Task: estimate the r²SCAN result for bcc Mo Σ3 (112)[1-10] symmetric tilt grain boundary containing Re solute (A = 0.73 nm² per solute) (remark: only its sign was checked against measurements).
Answer: Rice-Wang strengthening energy per solute atom (positive = strengthening, negative = embrittling), solute in its most stable site on either fracture surface 0.08 eV and change in work of separation per unit area (solute at its most stable site on either fracture surface) 0.02 J m⁻²